1. bare Ru(0001), reaction MoCl5 → MoCl4* + Cl* at a full inhibitor layer of 3-hexyne (bound by hexyne → C6H9* + ½ H2; 3.2 per nm²), 1.57 nm² cell: optB88-vdW//r2SCAN+rVV10 (remark: not checked against measurements; a product has no bond to the surface, and might desorb) ΔE_rxn (separated reactants → adsorbed products) -1.58 eV